CuNiRu2(110) surface (P4/mmm), 9.0 Å film | r²SCAN+rVV10 | density of states within about 0.2 eV of the Fermi energy: 1.325 states/eV per atom
AlRu4Ta2Ti(110) surface (P4/mmm), 6.6 Å film | HSEsol | density of states within about 0.2 eV of the Fermi energy: 0.486 states/eV per atom
Sn4Ni2Pd(001) surface (C2/m), 15.2 Å film | DFT-PBEsol | density of states within about 0.2 eV of the Fermi energy: 0.567 states/eV per atom
MoNbTi2C4 (R-3m) | HISS | density of states within about 0.2 eV of the Fermi energy: 0.284 states/eV per atom
GaInTe (P3m1) | DFT (LDA) | density of states within about 0.2 eV of the Fermi energy: 0.317 states/eV per atom | mean Fermi velocity ⟨vF⟩: 7.963 10⁵ m/s
Ga6ZnCa2(110) surface (C2/m), 15.1 Å film | DFT-r2SCAN | density of states within about 0.2 eV of the Fermi energy: 0.328 states/eV per atom
Ni2Co(0001) surface (P-3m1), 12.0 Å film | rVV10 | density of states within about 0.2 eV of the Fermi energy: 1.274 states/eV per atom | DOS spin polarization near EF: -74.83 % | maximum spin magnetic moment on a single atom: 1.691 μ_B
GaMnB(110) surface (Cmmm), 8.3 Å film | HSEsol | density of states within about 0.2 eV of the Fermi energy: 0.278 states/eV per atom | DOS spin polarization near EF: -25.09 % | maximum spin magnetic moment on a single atom: 3.270 μ_B
ZnCuPtTa(110) surface (F-43m), 8.7 Å film | DFT-HSE06 | density of states within about 0.2 eV of the Fermi energy: 0.401 states/eV per atom
Pd2Au2Cu (C2/m), (110) surface, 10.6 Å film | DFT-PBEsol | density of states within about 0.2 eV of the Fermi energy: 0.613 states/eV per atom
Cu3YMg3(0001) surface (P63/m), 4.4 Å film | DFT-PBEsol | density of states within about 0.2 eV of the Fermi energy: 0.729 states/eV per atom
Pt2IrMo3(100) surface (P2/m), 9.7 Å film | DFT (LDA) | density of states within about 0.2 eV of the Fermi energy: 0.832 states/eV per atom
GaNi2S3(010) surface (Cc), 10.8 Å film | DFT-PBEsol | density of states within about 0.2 eV of the Fermi energy: 0.729 states/eV per atom
Sc8Y(110) surface (I4/mmm), 13.8 Å film | WC | density of states within about 0.2 eV of the Fermi energy: 2.298 states/eV per atom
Zn2AuLa3(110) surface (P4/mmm), 10.5 Å film | LDA (VWN) | density of states within about 0.2 eV of the Fermi energy: 1.002 states/eV per atom
Al2Au7Mg(110) surface (I4/mmm), 4.3 Å film | DFT-HSE06 (remark: doubtful) | density of states within about 0.2 eV of the Fermi energy: 0.353 states/eV per atom
Cu2Au8Mn(110) surface (C2/m), 7.7 Å film | DFT-r2SCAN | density of states within about 0.2 eV of the Fermi energy: 0.317 states/eV per atom | DOS spin polarization near EF: -2.59 %
FeY2C2(001) surface (C2/m), 11.3 Å film | DFT-r2SCAN | density of states within about 0.2 eV of the Fermi energy: 0.492 states/eV per atom | DOS spin polarization near EF: 4.49 % | maximum spin magnetic moment on a single atom: 1.533 μ_B
RuCoYGe2(100) surface (I-4m2), 4.0 Å film | DFT-r2SCAN | density of states within about 0.2 eV of the Fermi energy: 0.460 states/eV per atom | DOS spin polarization near EF: -34.45 %
RuMnCrAs(110) surface (F-43m), 8.3 Å film | BEEF-vdW | density of states within about 0.2 eV of the Fermi energy: 1.018 states/eV per atom | DOS spin polarization near EF: 30.92 % | maximum spin magnetic moment on a single atom: 4.002 μ_B
Pt5YMg4(110) surface (P4/mmm), 9.4 Å film | rev-vdW-DF2 | density of states within about 0.2 eV of the Fermi energy: 0.243 states/eV per atom
W3Cr (Fm-3m), (110) surface, 6.5 Å film | DFT (LDA) (remark: doubtful) | density of states within about 0.2 eV of the Fermi energy: 0.995 states/eV per atom
Al2Pt2MgCa(10-10) surface (P-3m1), 15.2 Å film | DFT (LDA) (remark: doubtful) | density of states within about 0.2 eV of the Fermi energy: 0.464 states/eV per atom
BiAu2Mg (P4/mmm) | HSE12s | density of states within about 0.2 eV of the Fermi energy: 0.294 states/eV per atom | mean Fermi velocity ⟨vF⟩: 10.06 10⁵ m/s